First-principles data

Task: estimate the r2SCAN on r2SCAN+rVV10 geometries result for a surface O atom (bonded to H and 2 La, and to Al of the adsorbate; donating an H bond to O; 0.1 Å above the adsorbate-free surface's top heavy atom) beside the adsorbed product of the step O-AlMe2* + H2O → O-AlMe(OH)* + CH4 (earlier: AlMe3 monomer binds at O-H and loses Me as CH4) on hydroxylated hexagonal La₂O₃(0001) with a surface OH concentration of 10.0 × 10¹⁴ cm⁻² (adsorption density 0.83 nm⁻²) (remark: one of several forms of this termination; the surface is metastable, as it has a lower form; the product may have lower forms; a little less sure, as it converged slowly).
Answer: Bader charge of O (with the core hole, counting its charge) -0.89 e

Q: What does r²SCAN give for O trapped at a vacancy of Si in CoSi2 (Fm-3m) (O next to 1 Si and 2 Co)?
A: The Bader charge of O is -1.38 e and the Bader volume of O is 11.3 Å³.

Q: What does r²SCAN give for a Sc–Si defect pair (ScHf–SiHf) in HfZrO₄ (Pc, monoclinic) (polar orthorhombic phase, alternating Hf/Zr (001) layers, charge state -1)?
A: The Bader charge of O (one atom 1.4 Å from the defect's centre) is -1.49 e, the Bader charge of O (one atom 1.5 Å from the defect's centre) is -1.29 e, the Bader charge of O (one atom 2.3 Å from the defect's centre) is -1.47 e, the Bader charge of O (one atom 2.4 Å from the defect's centre) is -1.36 e, the Bader charge of O (one atom 2.6 Å from the defect's centre) is -1.51 e and the Bader charge of O (one atom 2.8 Å from the defect's centre) is -1.33 e.

Task: estimate the r²SCAN result for a Cl–Ge defect pair (ClO–GeAl) in sapphire (Al₂O₃) (charge state -2).
Answer: Bader charge of O (mean over 2 atoms 2.1 Å from the defect's centre) -1.62 e, Bader charge of Al (one atom 2.4 Å from the defect's centre) 2.50 e, Bader charge of O (mean over 2 atoms 2.5 Å from the defect's centre) -1.65 e, Bader charge of Al (one atom 2.6 Å from the defect's centre) 2.51 e, Bader charge of O (one atom 2.7 Å from the defect's centre) -1.68 e and Bader charge of O (one atom 3.1 Å from the defect's centre) -1.63 e

Task: estimate the r2SCAN on r2SCAN+rVV10 geometries result for a surface O atom (bonded to H and Si, and to Ti of the adsorbate; donating an H bond to O; 0.1 Å above the adsorbate-free surface's top heavy atom; one of 2 alike) beside intact adsorbed TiF4 on hydroxylated α-quartz SiO₂(0001) (9.7 geminal OH/nm²) (adsorption density 0.70 nm⁻²).
Answer: Bader charge of O (ground state) -1.47 e, Bader charge of O (with the core hole, counting its charge) -0.89 e and range of the initial-state O 1s shifts over the like atoms (highest less lowest) 0.15 eV

Task: estimate the r²SCAN result for a Ba–N defect pair (BaHf–NO) in m-HfO₂ (O site (3 × Hf, 2.04–2.14 Å), q = +3).
Answer: Bader charge of O (one atom 3.3 Å from the defect's centre) -1.34 e, Bader charge of O (one atom 3.7 Å from the defect's centre) -1.32 e, Bader charge of Hf (mean over 2 atoms 3.7 Å from the defect's centre) 2.60 e, Bader charge of O (mean over 2 atoms 4.2 Å from the defect's centre) -1.27 e, Bader charge of O (one atom 4.6 Å from the defect's centre) -1.33 e and Bader charge of O (one atom 5.4 Å from the defect's centre) -1.32 e

Q: What does r²SCAN give for N on O's site next to Si on Al's site in rhombohedral LaAlO3 (R-3c) (charge 0)?
A: The Bader charge of O (mean over 2 atoms 3.5 Å from the defect's centre) is -1.55 e.

Q: What does r²SCAN give for In on Sn's site next to a vacancy of O in α-SnO (P4/nmm) (charge -1) (remark: the vacancy's electrons may be shared out unevenly)?
A: The Bader charge of O (mean over 2 atoms 2.2 Å from the defect's centre) is -1.31 e, the Bader charge of Sn (mean over 2 atoms 2.7 Å from the defect's centre) is 0.94 e, the Bader charge of Sn (one atom 2.8 Å from the defect's centre) is 0.86 e, the Bader charge of O (one atom 3.0 Å from the defect's centre) is -1.31 e, the Bader charge of O (mean over 2 atoms 3.6 Å from the defect's centre) is -1.31 e and the Bader charge of Sn (mean over 4 atoms 3.8 Å from the defect's centre) is 1.31 e.